Crystal; Space group; Method; Remark; Result
trigonal Ir2SnO6; No. 162; r²SCAN+rVV10; -; volume per atom 11 Å³/atom
tetragonal In2Ag7Mg3(100); No. 139; r²SCAN; on (100), nearest to Ag; "r²SCAN barrier height E_b for dissociative chemisorption of gaseous H2 0.857 eV; r2SCAN energy of H2 fragments coadsorbed on neighboring sites 0.08 eV; H2 dissociation TS energy (r2SCAN) 0.86 eV"